Simulation summary

DFT (PBEsol) gives Co5As in Cmmm a near-Fermi-level density of states (DOS, window half-width ≈ 0.2 eV) of 1.014 states/eV per atom, a spin polarization near the Fermi level of -37.54 % and a max. atomic spin moment m<sub>s</sub> of 1.453 μ_B.